{"compound": "Co3MoNb3Ru5", "space_group": "Pmm2", "method": "PBE", "formation energy [eV/atom]": -0.10}
{"compound": "MgO2Sn", "space_group": "P4/nmm", "method": "HSE06@PBE", "calculated band gap [eV]": 2.17}
{"compound": "TaW", "space_group": "R-3m", "method": "r2SCAN", "density of states within about 0.2 eV of the Fermi level [states/eV per atom]": 0.981, "mean Fermi velocity [10⁵ m/s]": 5.223}
{"compound": "cubic perovskite BaMoO3", "system": "-1% biaxial strain in the (110) plane", "method": "vdW-DF-C09", "calculated band gap [eV]": 0.00}
{"compound": "LaO6Pb2Ta", "space_group": "Pmm2", "method": "r2SCAN", "electron effective mass [m_e]": 0.41}
{"compound": "Mg3O4Zn", "space_group": "C2/m", "system": "+1% biaxial strain in the (001) plane", "method": "PBE", "remark": "without LO-TO splitting", "highest zone-center phonon [cm-1]": 532}
{"compound": "Hf2ZrNbO8", "space_group": "P-4m2", "system": "+2.4% biaxial strain in the (001) plane", "method": "PBEsol", "strain normal to the (001) plane [%]": -0.956}
{"compound": "HfZrO4 (HZO)", "space_group": "P-3m1", "method": "PBE+D3(BJ)", "volume [Å³/atom]": 14.0}
{"compound": "O8PbSi3", "space_group": "Cmmm", "method": "PBE", "hole mass (harmonic mean over directions) [m_e]": 1.532}
{"compound": "FMg2ScSe3", "space_group": "P-6m2", "system": "-1.5% biaxial strain in the (0001) plane", "method": "PBEsol", "calculated band gap [eV]": 1.40}
{"compound": "LiInSe2 (lithium indium selenide)", "space_group": "P-4m2", "method": "WC", "calculated band gap [eV]": 1.16, "observed": "LiInSe2 (Pna21): band gap = 2.83 eV (298 K)"}
{"compound": "Y2ScAlN4", "space_group": "R3m", "system": "R3m order with 10% unlike pairs", "method": "rev-vdW-DF2", "remark": "doubtful: it includes the strain energy of another functional's geometry", "formation energy [eV/atom]": -1.68}